* Ag2Ga2Te3S (C2): r2SCAN+rVV10 and r2SCAN Fröhlich α (electrons) 0.205, conduction-band polaron binding energy 4.9 meV, polaronic electron mass 0.11 m₀, hole–LO-phonon Fröhlich coupling αh 0.367, polaron binding energy for holes 8.9 meV, mean energy of the longitudinal polar phonons 24 meV
* 6H hexagonal perovskite Ba3SrTa2O9: DFT-r2SCAN Fröhlich α (electrons) 4.88, conduction-band polaron binding energy 254 meV, polaronic electron mass 6.2 m₀, mean energy of the longitudinal polar phonons 48 meV
* Cu2ZrTeSeS (C2/m): DFT-r2SCAN Fröhlich α (electrons) 0.435, conduction-band polaron binding energy 11 meV, polaronic electron mass 0.88 m₀, hole–LO-phonon Fröhlich coupling αh 0.281, polaron binding energy for holes 7.2 meV, polaronic hole mass 0.32 m₀
* Ca2Ag3TaO6 (C2/m): DFT-r2SCAN Fröhlich α (electrons) 1.27, conduction-band polaron binding energy 84 meV, polaronic electron mass 0.69 m₀, mean energy of the longitudinal polar phonons 66 meV
* chalcopyrite BeGeN2: DFT-r2SCAN Fröhlich α (electrons) 0.661, conduction-band polaron binding energy 71 meV, polaronic electron mass 0.43 m₀, hole–LO-phonon Fröhlich coupling αh 1.17, polaron binding energy for holes 126 meV, polaronic hole mass 1.2 m₀
* half-Heusler ErNiSb (F-43m): DFT-r2SCAN Fröhlich α (electrons) 0.211, conduction-band polaron binding energy 5.1 meV, hole–LO-phonon Fröhlich coupling αh 0.127, polaron binding energy for holes 3.0 meV, polaronic hole mass 0.33 m₀, mean energy of the longitudinal polar phonons 24 meV
* La4N2S3 (Pnnm): DFT-r2SCAN Fröhlich α (electrons) 1.93, conduction-band polaron binding energy 91 meV, polaronic electron mass 1.5 m₀, hole–LO-phonon Fröhlich coupling αh 2.39, polaron binding energy for holes 114 meV, polaronic hole mass 2.7 m₀
* BaInAsO (Pmc21): r2SCAN+rVV10 and r2SCAN Fröhlich α (electrons) 0.800, conduction-band polaron binding energy 27 meV, polaronic electron mass 0.27 m₀, hole–LO-phonon Fröhlich coupling αh 1.31, polaron binding energy for holes 43 meV, polaronic hole mass 0.76 m₀
* KY2CuS4 (Cmcm): DFT-r2SCAN Fröhlich α (electrons) 1.86, conduction-band polaron binding energy 65 meV, polaronic electron mass 1.1 m₀, hole–LO-phonon Fröhlich coupling αh 2.05, polaron binding energy for holes 73 meV, polaronic hole mass 1.4 m₀
* Sm3GaO6 (Cmc21): DFT-r2SCAN Fröhlich α (electrons) 1.84, conduction-band polaron binding energy 121 meV, polaronic electron mass 0.67 m₀, hole–LO-phonon Fröhlich coupling αh 4.53, polaron binding energy for holes 309 meV, mean energy of the longitudinal polar phonons 64 meV
* YCuSeS (P3m1): DFT-r2SCAN Fröhlich α (electrons) 1.19, conduction-band polaron binding energy 37 meV, polaronic electron mass 1.2 m₀, hole–LO-phonon Fröhlich coupling αh 0.873, polaron binding energy for holes 27 meV, polaronic hole mass 0.71 m₀
* CaAlSiO4(OH) (P212121): DFT-r2SCAN Fröhlich α (electrons) 1.86, conduction-band polaron binding energy 168 meV, polaronic electron mass 0.62 m₀, hole–LO-phonon Fröhlich coupling αh 5.98, mean energy of the longitudinal polar phonons 88 meV